Simulation summary

ordered RbNa$_{0.5}$Li$_{0.5}$Te in P-4m2, #115, neutral vacant lithium site (Va$_{Li}$), periodic cell with 24 atoms | GGA-PBEsol | total magnetic moment per cell: 0.985 μ_B | maximum local spin moment: 0.084 μ_B
zinc-blende magnesium selenide, platinum-on-magnesium substitution (Pt$_{Mg}$), sublattice concentration 1/27 | rev-vdW-DF2 | total magnetic moment per cell: 1.998 μ_B | maximum local spin moment: 0.887 μ_B
rhombohedral Al4C3 in R-3m, Na substituting for Al (1-fold site), 2.78% Na | HSE06 (remark: doubtful) | total magnetic moment per cell: 2 μ_B
β-magnesium molybdate, gallium-on-magnesium substitution (Ga$_{Mg}$) (site 1 of 2), sublattice concentration 1/8 | r²SCAN | total magnetic moment per cell: 1 μ_B | maximum local spin moment: 0.110 μ_B
ScInF₄ in C2/c, no. 15, Hg replacing In (Hg_In), 1 in 6 | LDA | total magnetic moment per cell: 0.941 μ_B | maximum local spin moment: 0.406 μ_B
Na$_{2}$HOBr in P2$_{1}$/m, #11, neutral vacant bromine site (Va$_{Br}$), periodic cell with 30 atoms | GGA-PBEsol (remark: doubtful: the moment doesn't fit the electron count, so bands are partly filled on this k-mesh) | total magnetic moment per cell: 0.889 μ_B | maximum local spin moment: 0.014 μ_B
Cs$_{4}$RuO$_{4}$ in I4/m, #87, nitrogen-on-oxygen substitution (N$_{O}$), sublattice concentration 1/16 | r²SCAN+D3(BJ)-ATM (remark: not the ground state) | total magnetic moment per cell: 7 μ_B | maximum local spin moment: 1.152 μ_B
LaTl$_{2}$P$_{2}$S$_{7}$ in C2/m, #12, neutral vacant phosphorus site (Va$_{P}$) (next to 4 S), periodic cell with 24 atoms | r²SCAN (remark: doubtful) | total magnetic moment per cell: 0.333 μ_B | maximum local spin moment: 0.129 μ_B
Ca$_{3}$SiO in Imma, #74, chromium-on-calcium substitution (Cr$_{Ca}$) (10-fold site), doped with 16.7% chromium | GGA-PBEsol | total magnetic moment per cell: 4.016 μ_B | maximum local spin moment: 3.074 μ_B
NiTcBr6 in P-31m, neutral Br interstitial, 24-atom cell | PBEsol+SOC (remark: doubtful: the moment doesn't fit the electron count, so bands are partly filled on this k-mesh) | total magnetic moment per cell: 5.649 μ_B | maximum local spin moment: 1.083 μ_B | largest magnitude of the atomic orbital moment μ$_{L}$: 0.086 μ_B
CeFeSi in P4/nmm, neutral Ce-on-Fe antisite, 24-atom cell | GGA-PBEsol (remark: doubtful: the cells may be in different spin or electronic states, so their differences needn't come from the stated change) | total magnetic moment per cell: 0.004 μ_B | maximum local spin moment: 0.001 μ_B
Cu$_{2}$ZnO$_{4}$ in C2/c, #15, neutral copper on the zinc site (Cu$_{Zn}$), periodic cell with 28 atoms | GGA-PBEsol (remark: doubtful: it relaxed to a cell whose proportions differ from the given one's by over 8%) | total magnetic moment per cell: 0.999 μ_B | maximum local spin moment: 0.469 μ_B
vanadium(IV) oxide in Imma, #74 | OFR2 | total magnetic moment per cell: 8 μ_B | maximum local spin moment: 1.062 μ_B
ordered Mg$_{0.125}$Hg$_{0.25}$Zn$_{0.625}$S in P3m1, #156, antimony-on-zinc substitution (Sb$_{Zn}$) (site 4 of 5), sublattice concentration 1/15 | r²SCAN | total magnetic moment per cell: 1 μ_B | maximum local spin moment: 0.327 μ_B
Sr$_{2}$OTe in Cmcm, #63, antimony-on-tellurium substitution (Sb$_{Te}$), sublattice concentration 1/8 | TM | total magnetic moment per cell: 1 μ_B | maximum local spin moment: 0.256 μ_B
UFe₈Al₄ in I4/mmm, no. 139, Co replacing Fe (Co_Fe) (site 2 of 2), 12.5% Co | GGA-PBEsol (remark: doubtful: differences from other cells or methods may come from unequal k-meshes, smearings or other settings) | total magnetic moment per cell: 9.994 μ_B